DFT results

Calculations on a Nb interstitial defect (Nbᵢ) in diamond cubic silicon (charge +1, spin 1, about C3v symmetry, nucleus: Si with 4 Si at 2.35 to 2.36 Å, 4.52 Å from the atom with the most spin, mean of 3 alike) with DD-PBE0 on HSE06 geometries (remark: sensitive to the k-mesh) yield a net unpaired spin inside the atomic Voronoi polyhedron of 0.005 electrons.